First-principles data

harmonic transition-state theory on optB88-vdW//rev-vdW-DF2 predicts that CH₃CH₂OH(ads) → CH₃CH₂O(ads) + H(ads) on Ru(0001) with 1.3 nm⁻² of preadsorbed 2,3-dimethylbutadiene (1.59 nm² cell, dmbd: 2,3-dimethylbutadiene) (remark: the same calculation in rev-vdW-DF2 missed its lab check on clean surfaces' barriers; any barrier to entering the layer is left out) has a log10 of the probability of reaction per impinging gas molecule at 300 °C, provided the layer does not block it of -1.5.
r2SCAN+rVV10 on rescaled r2SCAN geometries gives P bound to the C vacancy in TiC in Fm3̄m (relative to the defect-free crystal, P adjacent to 6 Ti, PH₃ as P source and H₂ as by-product, pure C as reservoir for the removed C) (remark: not checked against measurements) a dissolution energy neglecting zero-point vibrations of 0.93 eV and a solution energy E_sol with r²SCAN ZPE of 0.77 eV.